r²SCAN+rVV10 predicts that orthorhombic Zn2SnO4(001) [spinel (100)] on a stannite-type Cu2CdGeTe4(001) substrate has an ideal work of separation of 0.813 J/m2, a minimum distance across the interface d_min of 1.90 Å and an interface dipole of 0.0755 eV. r²SCAN+rVV10 gives I4/mmm Rb2HgO2(110) on Fd-3m Si(110), fit 4 an ideal work of separation of 1.83 J/m2, a minimum distance across the interface d_min of 1.60 Å and an interface dipole of -2.93 eV. r²SCAN+rVV10 with HSE06 band edges gives hexagonal Co(10-11) deposited on orthorhombic YAlO3(110) (remark: this method failed a lab check: a barrier's change between two metals on one substrate) an n-type Schottky barrier of 3.16 eV and a p-type Schottky barrier of 4.20 eV. HSE06 with r²SCAN's spin-orbit shift gives PtS2 on PtSe2 a computed bandgap of PtSe2 of 1.74 eV and a computed bandgap of PtS2 of 2.62 eV. r²SCAN+rVV10 with HSE06 band edges predicts that face-centered cubic Ac(111) deposited on hexagonal WS2(0001) (remark: this method failed a lab check: a barrier's change between two metals on one substrate) has an n-type Schottky barrier of 0.507 eV and a p-type Schottky barrier of 0.997 eV. HSE06 + spin-orbit coupling gives In0.625Al0.375As/In0.0625Ga0.9375As0.75Sb0.25 on In0.40625Ga0.59375As(001) a barrier height for electrons going from In0.625Al0.375As to In0.0625Ga0.9375As0.75Sb0.25 of -0.0805 eV, a barrier height for holes going from In0.625Al0.375As to In0.0625Ga0.9375As0.75Sb0.25 of -0.383 eV, a computed bandgap of In0.625Al0.375As of 1.17 eV and a computed bandgap of In0.0625Ga0.9375As0.75Sb0.25 of 0.703 eV. r²SCAN+rVV10 predicts that Tl(0001) on a CaO(001) substrate (remark: this method failed a lab check: a work of adhesion's change between two substrates) has an ideal work of separation of 0.510 J/m2, a Wad (capped at 2γ_metal) of 0.512 J/m2 and a Young's contact angle of 84.7 degrees. r²SCAN+rVV10 gives monoclinic Pt3Si(110) on a cubic BaSe(100) substrate (remark: this method failed a lab check: work of separation) an ideal work of separation of 1.21 J/m2. r2SCAN meta-GGA predicts that cubic Rh2ZnSi (Fm-3m) has a calculated density of 9.71 g/cm³, an energy above the lowest-energy combination of other phases of 38 meV/atom, an energy of cohesion of 4.95 eV/atom and a total density of states (TDOS) at EF of 0.32 per eV per atom. r²SCAN+rVV10 gives tetragonal MgF2(110) on an orthorhombic Ba2ZnBi2(110) substrate an ideal work of separation of 0.573 J/m2, a minimum distance across the interface d_min of 2.57 Å and an interface dipole of 1.06 eV. r²SCAN+rVV10 with HSE06 band edges gives P-4m2 Ga2AsP(001) [zincblende (100)] on Cmc21 SrBi2Ta2O9(100) a barrier height for holes going from Ga2AsP to SrBi2Ta2O9 of 2.32 eV and a barrier height for electrons going from SrBi2Ta2O9 to Ga2AsP of 0.349 eV. r²SCAN+rVV10 predicts that hexagonal NiAs(10-10) on a cubic TaN(100) substrate has an ideal work of separation of 1.54 J/m2, a minimum distance across the interface d_min of 2.55 Å and a work function of NiAs minus that of TaN of 1.87 eV. r²SCAN+rVV10 predicts that delafossite PtCoO2(01-12) on a monoclinic ZrO2(11-1) substrate has a minimum distance across the interface d_min of 1.86 Å and an interface dipole of 0.251 eV. r²SCAN+rVV10 with HSE06 band edges predicts that tetragonal AgInSe2(110)/orthorhombic LaYO3(100) has a barrier height for holes going from AgInSe2 to LaYO3 of 1.65 eV and a barrier height for electrons going from LaYO3 to AgInSe2 of -3.82 eV. r²SCAN+rVV10 gives trigonal SrMg2As2(0001) on a cubic Si(110) substrate, coincidence cell 2 an ideal work of separation of 1.00 J/m2, a minimum distance across the interface d_min of 2.51 Å and an interface dipole of -1.94 eV. r²SCAN+rVV10 with HSE06 band edges gives wolframite-type NiWO4(120)/orthorhombic FeP2(010) a barrier height for holes going from NiWO4 to FeP2 of -1.79 eV and a barrier height for electrons going from FeP2 to NiWO4 of 0.486 eV.